DFT results

| compound | method | remark | rate per path of hopping on the terrace (25 °C) [s⁻¹] | rate per path of hopping on the terrace (100 °C) [s⁻¹] | rate per path of hopping on the terrace (250 °C) [s⁻¹] | rate per path of hopping on the terrace (400 °C) [s⁻¹] |
|---|---|---|---|---|---|---|
| Rh/Cu(111) (single adatom, B step, triangular microfacet) | transition-state theory on r²SCAN+rVV10 | this method missed its lab check on barriers; the adatom is metastable, as it's lower once it enters or rearranges the surface; only a scale, as the barrier is under 3 kT | 4.5e+11 | 6.1e+11 | 8.7e+11 | 1.1e+12 |